Simulation summary

r2SCAN+D4 gives the (010) surface of Ca5MgS6 [C2/m] (17.7 Å film) an EA of 1.8 eV.

PBEsol gives strontium indium rhenium oxide (Sr2InReO6) [P21/c] (remark: without LO-TO splitting) a top zone-centre optical mode of 745 cm⁻¹.

PBEsol predicts that germanium substituting for tin (site 2 of 3) in MgLa2Sn8 intermetallic [Cmmm] (1 out of 24) has a density of states within about 0.4 eV of the Fermi energy of 0.531 states/eV per atom.

HSE06 predicts that the (110) surface of Nb2FePd [P4/mmm] (4.0 Å film) has a work function Φ of 4.4 eV.

r2SCAN+D3(BJ) gives a neutral tin-site vacancy (site 1 of 5) in Sn5S6Se4 [P3m1] (vs. pure elements, 45 atoms/cell) a defect formation enthalpy ΔHf of 5.7 eV.

mBEEF predicts that Cu substituting for Pd (site 2 of 4) in Pd9AgSn2 [P4/mmm] (1 in 18) has a density of states within about 0.4 eV of the Fermi energy of 0.658 states/eV per atom.

rev-vdW-DF2 gives neutral antisite scandium on the yttrium sublattice in YSc2Pd4In intermetallic [R-3m] (32 atoms per supercell) a density of states within about 0.4 eV of the Fermi energy of 0.611 states/eV per atom.

PBEsol gives Ir4Sb4Se3S [R3] a calculated E_gap of 1.1 eV.

r2SCAN predicts that the neutral hydrogen interstitial in TiNi4Au intermetallic [F-43m] (vs. pure elements, 24 atoms/cell) has a defect formation enthalpy ΔHf of 0.3 eV.

HSE12s gives Zr2Zn3 intermetallic [Fdd2] a density of states within about 0.2 eV of the Fermi energy of 0.744 states/eV per atom.

PBEsol gives Li2YLuS4 [I-4m2] a harmonic mean of the directional hole effective masses of 0.532 m_e, a Voigt–Reuss–Hill shear modulus of 41.00 GPa, a Hill Young's modulus EH of 100.5 GPa, a frequency of the highest optical mode at Γ in the computed cell of 306.9 cm⁻¹, a ΔE_mix vs. I41/amd LiLuS2 and I41/amd LiYS2 of 1.853 meV atom⁻¹ and a Poisson's ratio (Hill) of 0.225.

rMS-RPBEl predicts that a (001)-oriented film of lanthanum platinum phosphide (La3Pt3P2) (thickness: approx. 8 Å, indexing: ordered cell, substitution: Au for outermost Pt) has a calculated E_gap of 0.0 eV.